DFT results

Q: What does r2SCAN give for HfV$_{2}$Ta$_{6}$C$_{6}$ in Immm, orthorhombic (-3.6% (010) biaxial strain)?
A: The longest Hf–X distance (X = first-shell neighbor) is 2.189 Å and the ε$_{zz}$ (z normal to the (010) plane) is 3.003 %.

Q: What does r2SCAN give for Y$_{2}$HfO$_{5}$ in Cmcm, orthorhombic (-1.2% (001) biaxial strain)?
A: The longest Hf–X distance (X = first-shell neighbor) is 2.163 Å and the ε$_{zz}$ (z normal to the (001) plane) is 0.873 %.